α-cristobalite SiO2(101) with 4.9 single silanols per nm², reaction O-H* + B2H6 → O-B2H5* + H2 (first ligand exchange), 1.63 nm² cell by ωB97M-V//r²SCAN+rVV10 with a CCSD(T) cluster correction (remark: r2SCAN+rVV10 missed its lab check on barriers; a lower path may exist; other bonds change too) → activation energy from the adsorbed state 1.08 eV, relative energy of the transition state (zero = separated reactants) 0.77 eV, activation energy of the reverse reaction starting from the adsorbed products 0.76 eV, overall energy barrier including desorption (largest rise from any state to a later one) 1.08 eV
2×1-reconstructed Si(001) with rebonded SB steps, otherwise H-terminated, reaction PH2C(CH3)3(g) → PHC(CH3)3* + H* (dissociative adsorption) at two neighbouring rebonded atoms at a step's foot (bare Si and bare Si), A = 4.73 nm² per surface cell by r²SCAN+rVV10 (remark: this method missed its lab check on barriers) → activation energy from the adsorbed state 0.18 eV, relative energy of the transition state (zero = separated reactants) -1.44 eV, E_a,rev 1.37 eV